First-principles data

PET-OMAD-S (machine-learned potential) run on monoclinic CrFeB8 in #10 finished: volume = 7 Å³/atom
BEEF-vdW run on trigonal In2Al4P3Sb3 in #156, -3% (11-20) biaxial strain finished: volume = 26 Å³/atom